formula	theory	remark	minimum adsorbate–surface N–Sc distance [Å]	shortest bond from adsorbate Si to surface Si [Å]	minimum adsorbate–surface Si–Sc distance [Å]	largest C-N bond length inside the adsorbate [Å]	d_C–C of the adsorbed species [Å]	N-Si bond length of the adsorbed species [Å]
SiN(C(CH3)(NCH3))(CH3) adsorbed on Sc/Si-terminated ScSi(010) (axes c < a < b)	rev-vdW-DF2	the program warned about an electronic state	2.26	2.31	2.77	1.48	1.50	1.98